According to PBEsol, La4Cu6MnS10 in P-1 (remark: in its own antiferromagnetic order) has a net moment of 0.00 μB per atom. According to vdW-DF3-opt2, cubic La3S4 in I-43d has a net moment of 0.00 μB per atom. At the LAK level, CoSb2O6 in P42/mnm (remark: in its own antiferromagnetic order) shows a net moment of 0.00 μB per atom. At the r2SCAN+D4 level, cubic Ce3Pd3Bi4 in I-43d (remark: in its own antiferromagnetic order) shows a net moment of 0.00 μB per atom.